## thermal ALD of Mo on Mo(321) from MoOCl4, then Al(CH3)3, doses: 10 Pa for 2 s then 100 Pa for 10 s, with 5 s purges
a mean-field microkinetic model on rev-vdW-DF2 (worse than guessing on published processes) results
remark: this model missed its lab check; every site acts as a step edge in the model; saturation is unsure, as dense layers rebuild the surface; no growth of Mo; that may be false, as this functional puts deposition too far uphill; not yet steady
net growth per cycle (GPC) of Mo at 300 °C: 0.10 atoms/nm²